{"formula": "KGa₃(112) (I4̄m2)/Si(100) (Fd3̄m)", "xc": "r²SCAN+rVV10", "shortest film–substrate distance [Å]": 2.43, "interfacial dipole shift [eV]": -1.28}
{"formula": "Zr₃O(0001) (R3̄c)/AlGaN₂(100) (Pmc2₁) [wurtzite (11-20)]", "xc": "r²SCAN+rVV10", "shortest film–substrate distance [Å]": 2.25, "interfacial dipole shift [eV]": 0.122}
{"formula": "Ti₂AlN(0001) (P6₃/mmc)/Li₃Sb(110) (Fm3̄m), fit 4", "xc": "r²SCAN+rVV10", "shortest film–substrate distance [Å]": 2.71, "interfacial dipole shift [eV]": 1.52}
{"formula": "Al(111) (Fm3̄m)/Bi₂Se₃(0001) (R3̄m)", "xc": "r²SCAN+rVV10", "shortest film–substrate distance [Å]": 2.75, "interfacial dipole shift [eV]": -0.648}
{"formula": "In(101) (I4/mmm)/CuFeO₂(011̄2) (R3̄m)", "xc": "r²SCAN+rVV10", "shortest film–substrate distance [Å]": 2.25, "interfacial dipole shift [eV]": -0.755}
{"formula": "NbSi₂(0001) (P6₂22)/MgO₂H₂(0001) (P3̄m1)", "xc": "r²SCAN+rVV10", "shortest film–substrate distance [Å]": 2.15, "interfacial dipole shift [eV]": 2.51}
{"formula": "Cu(100) (Fm3̄m)/SrZrO₃(010) (Pnma)", "xc": "r²SCAN+rVV10", "shortest film–substrate distance [Å]": 2.00, "interfacial dipole shift [eV]": 1.49}
{"formula": "Mg(0001) (P6₃/mmc)/GaN(112̄0) (P6₃mc), fit 4", "xc": "r²SCAN+rVV10", "shortest film–substrate distance [Å]": 2.02, "interfacial dipole shift [eV]": -0.875}